* tetragonal Ga₄Pd₃IrY₂ (space group P-4m2, #115), 193Ir nuclear gamma resonance (NGR) spectrum: r²SCAN quadrupole splitting (Ir) 0.55 mm/s, field gradient Vzz (Ir) 3.55 ×10²¹ V/m², field gradient's asymmetry (Ir) 0.00